* monoclinic ZrO2 [P21/c], Zn_{Zr}, 1 out of 8: DFT-r2SCAN M_tot per cell 2 Bohr magnetons, largest atomic spin magnetic moment 0.705 Bohr magnetons
* MnFe2Ni [R-3m], (11-20)-oriented surface, 3.6-Å-thick slab: DFT-PBEsol (remark: doubtful) specific surface energy 2.9 J m-2